{"compound": "ordered Ga0.75Al0.25As", "space_group": "P3m1", "system": "neutral V_As defect (site 4 of 4), supercell size: 32 atoms", "method": "LDA", "remark": "doubtful", "M_tot per cell [μB]": 0.117, "largest on-site spin moment [μB]": 0.026}